{"formula": "In₂GeS", "sg": "I-42d, #122", "xc": "HSE06+D3", "volume per atom [Å3/atom]": 27}